Computed values

According to scalar-relativistic r2SCAN, an isolated pair of neutral Rh and Pd atoms (lowest electronic state found) has a ΔE from the lowest to the next-lowest electronic configuration found at R = 1.8 Å of 0.37 eV, a ΔE from the lowest to the next-lowest electronic configuration found at R = 2 Å of 0.26 eV and a ΔE from the lowest to the next-lowest electronic configuration found at R = 2.2 Å of 0.01 eV.